Calculated properties

Within PBEsol, strontium aluminum gallium germanide (Sr₂AlGaGe₂) (space group Pmm2) is found to have a near-Fermi-level density of states (DOS, window half-width ≈ 0.4 eV) of 0.408 states/eV per atom and an enthalpy of mixing ΔH_mix from the P-6m2 end members SrAlGe and SrGaGe of 1.220 meV/atom. Neutral lithium in an interstitial position (Liᵢ) in rock salt YSb (space group Fm-3m) (32-atom supercell) was studied in PBEsol, where its near-Fermi-level density of states (DOS, window half-width ≈ 0.4 eV) equals 0.183 states/eV per atom. pyrite IrO₂ was studied in revTPSS, where its near-Fermi-level density of states (DOS, window half-width ≈ 0.4 eV) equals 0.618 states/eV per atom. Within PBEsol, hafnium molybdenum tungsten nitride (Hf₃Mo₂WN₆) (space group P3) is found to have a near-Fermi-level density of states (DOS, window half-width ≈ 0.4 eV) of 0.170 states/eV per atom and an enthalpy of mixing ΔH_mix from the P-6 end members HfWN₂ and HfMoN₂ of -7.893 meV/atom. Neutral interstitial zirconium (Zrᵢ) in HfZr₃Au₆In₆ intermetallic (space group Fmm2) (32-atom supercell) was studied in r²SCAN, where its near-Fermi-level density of states (DOS, window half-width ≈ 0.4 eV) equals 0.542 states/eV per atom. A substitutional aluminum impurity at the tin site (Al_Sn) in strontium ruthenium tin oxide (Sr₂RuSnO₆) (space group I4/m) (substituted fraction x = 1/4) was studied in PBEsol, where its near-Fermi-level density of states (DOS, window half-width ≈ 0.4 eV) equals 0.329 states/eV per atom, its electron spin polarization in an energy window around EF equals -73.76 %, its cell spin magnetic moment equals 9 μ_B and its largest single-site spin moment (m_max) equals 1.169 μ_B. Within rev-vdW-DF2, a substitutional phosphorus impurity at the antimony site (P_Sb) in gold antimonide (Au₅Sb) (space group R32) (substituted fraction x = 1/4) is found to have a near-Fermi-level density of states (DOS, window half-width ≈ 0.4 eV) of 0.310 states/eV per atom. Within r²SCAN, N substituting for C in Sn2CGe (space group P-4m2) (25% N) is found to have a near-Fermi-level density of states (DOS, window half-width ≈ 0.4 eV) of 0.190 states/eV per atom. Within PBEsol, a substitutional phosphorus impurity at the sulfur site (P_S) (5-fold site) in hexagonal CuS (substituted fraction x = 1/18) is found to have a near-Fermi-level density of states (DOS, window half-width ≈ 0.4 eV) of 0.336 states/eV per atom. Within r²SCAN, TiMoAl₁₀ intermetallic (space group P312) (remark: doubtful) is found to have a near-Fermi-level density of states (DOS, window half-width ≈ 0.4 eV) of 0.449 states/eV per atom. A substitutional iron impurity at the cobalt site (Fe_Co) in cobalt platinum silicide (CoPtSi₄) (space group R-3m) (substituted fraction x = 1/4) was studied in PBE, where its near-Fermi-level density of states (DOS, window half-width ≈ 0.4 eV) equals 0.262 states/eV per atom. Within LDA, a substitutional vanadium impurity at the iron site in a sheet of iron cobalt oxide (FeCoO₄) (substituted fraction x = 1/6) is found to have a near-Fermi-level density of states (DOS, window half-width ≈ 0.4 eV) of 0.661 states/eV per atom, an electron spin polarization in an energy window around EF of -59.45 %, a cell spin magnetic moment of 14.87 μ_B and a largest single-site spin moment (m_max) of 1.725 μ_B. Within PBEsol, a neutral zirconium vacancy (V_Zr) in hafnium zirconium titanium nitride (HfZrTi₂N₄) (space group Pmm2) (32-atom supercell) is found to have a near-Fermi-level density of states (DOS, window half-width ≈ 0.4 eV) of 0.309 states/eV per atom. Within PBE+D3(BJ), ordered TiS₁.₅Te₀.₅ (space group P3m1) is found to have a near-Fermi-level density of states (DOS, window half-width ≈ 0.4 eV) of 0.628 states/eV per atom. niobium silicide (NbSi₂) (space group P3₁12) was studied in rSCAN, where its near-Fermi-level density of states (DOS, window half-width ≈ 0.4 eV) equals 0.302 states/eV per atom. Within PBE, HfZr₃CN₃ (space group Pmmm) is found to have a near-Fermi-level density of states (DOS, window half-width ≈ 0.4 eV) of 0.293 states/eV per atom. A neutral titanium vacancy (V_Ti) in a sheet of tin magnesium titanium telluride (SnMgTiTe₄) (28-atom supercell) was studied in PBE, where its near-Fermi-level density of states (DOS, window half-width ≈ 0.4 eV) equals 0.424 states/eV per atom. Hg3SI (space group Pm-3m) was studied in WC (remark: doubtful), where its near-Fermi-level density of states (DOS, window half-width ≈ 0.4 eV) equals 0.305 states/eV per atom. A substitutional copper impurity at the palladium site (Cu_Pd) in PdAu intermetallic (space group R-3m) (substituted fraction x = 1/16) was studied in PBE, where its near-Fermi-level density of states (DOS, window half-width ≈ 0.4 eV) equals 0.624 states/eV per atom. A neutral germanium vacancy (V_Ge) (next to 2 Ge and 2 Pb) in lead germanide (PbGe₃) (space group P-4m2) (32-atom supercell) was studied in PBE+rVV10L, where its near-Fermi-level density of states (DOS, window half-width ≈ 0.4 eV) equals 0.321 states/eV per atom. Within revTPSS, a substitutional gallium impurity at the aluminum site (Ga_Al) in antiperovskite Sc₃AlC (25% Ga doping) is found to have a near-Fermi-level density of states (DOS, window half-width ≈ 0.4 eV) of 0.322 states/eV per atom. Within PBE, a sheet of HfNbSe4 is found to have a near-Fermi-level density of states (DOS, window half-width ≈ 0.4 eV) of 0.433 states/eV per atom. A substitutional niobium impurity at the tungsten site (Nb_W) in WMo₂ intermetallic (space group P-3m1) (+1.2% (0001) biaxial strain ({111} of the parent cubic lattice), 25% Nb-doped) was studied in PBEsol, where its near-Fermi-level density of states (DOS, window half-width ≈ 0.4 eV) equals 0.563 states/eV per atom. Neutral boron in an interstitial position (Bᵢ) in Li₂PbIn intermetallic (space group P4/mmm) (32-atom supercell) was studied in PBE, where its near-Fermi-level density of states (DOS, window half-width ≈ 0.4 eV) equals 0.337 states/eV per atom.